Simulation summary

According to PBEsol on HSE06 geometries, germanium substituting for aluminum next to hafnium substituting for aluminum in α-alumina [R$\bar{3}$c, rhombohedral] (charge -1, spin 1/2, about C3 symmetry, nucleus: O with 4 Al at 1.81 to 2.02 Å, 4.2 Å from the atom with the most spin, mean of 3 alike) has an isotropic hyperfine interaction with the oxygen-17 nucleus of -4.76 MHz, an anisotropic ¹⁷O hyperfine coupling constant b (A∥ = a + 2b) of -0.45 MHz and a net unpaired spin inside the atomic Voronoi polyhedron of 0.003 electrons.
At the DD-PBE0 on HSE06 geometries level, a rhodium interstitial in monoclinic hafnium oxide [P2$_1$/c, monoclinic] (charge +2, spin 1/2, about Ci symmetry, nucleus: O with 4 Hf at 2.18 to 2.28 Å, 2.61 Å from the atom with the most spin, mean of 2 alike) shows an isotropic hyperfine interaction with the oxygen-17 nucleus of -40.4 MHz, an anisotropic ¹⁷O hyperfine coupling constant b (A∥ = a + 2b) of -11.9 MHz and a net unpaired spin inside the atomic Voronoi polyhedron of 0.076 electrons.
According to DD-PBE0 on HSE06 geometries, titanium substituting for zirconium next to an oxygen-site vacancy in monoclinic zirconia [P2$_1$/c, monoclinic] (charge -1, spin 1/2, on the O site with 3 Zr at a mean 2.09 Å, about C1 symmetry, nucleus: O with 3 Zr at 2.12 to 2.20 Å and 1 Ti at 2.40 Å, 2.4 Å from the atom with the most spin) has an isotropic hyperfine interaction with the oxygen-17 nucleus of -6.04 MHz, an anisotropic ¹⁷O hyperfine coupling constant b (A∥ = a + 2b) of -0.65 MHz, a ¹⁷O quadrupolar coupling constant C$_Q$ of -0.83 MHz and a net unpaired spin inside the atomic Voronoi polyhedron of 0.010 electrons.
According to PBEsol on HSE06 geometries, rhodium substituting for hafnium in ordered Hf$_{0.5}$Zr$_{0.5}$O$_2$ [Pc, monoclinic] (polar orthorhombic phase, Hf and Zr in alternate (001) planes, charge -2, spin 1/2, about C1 symmetry, nucleus: O with 2 Zr at 1.96 to 2.05 Å and 1 Rh at 2.26 Å, 2.26 Å from the atom with the most spin) has an isotropic hyperfine interaction with the oxygen-17 nucleus of -62.2 MHz, an anisotropic ¹⁷O hyperfine coupling constant b (A∥ = a + 2b) of -15.9 MHz, a ¹⁷O quadrupolar coupling constant C$_Q$ of -2.16 MHz and a net unpaired spin inside the atomic Voronoi polyhedron of 0.105 electrons.